Computed values

## 3C-SiC, Ni_{Si}, q = -1, S = 3/2, without phonon–carrier scattering, n_def = 1×10²⁰ cm⁻³
HSE06 (partly with r2SCAN force constants) + T-matrix and Boltzmann transport results
remark: the same calculation in r2SCAN missed its lab check on dopants that give free carriers; leaves out scattering by the defect's spin or reorientation; from a small supercell, whose images affect the defect strongly
mean rate of pure mass-difference scattering of phonons by defects at 2 THz: 0.086 ns⁻¹
mean rate of pure mass-difference scattering of phonons by defects at 3 THz: 0.52 ns⁻¹
mean rate of pure mass-difference scattering of phonons by defects at 4 THz: 2.2 ns⁻¹
mean rate of pure mass-difference scattering of phonons by defects at 6 THz: 29 ns⁻¹
mean rate of pure mass-difference scattering of phonons by defects at 8 THz: 110 ns⁻¹
mean rate of pure mass-difference scattering of phonons by defects at 12 THz: 43 ns⁻¹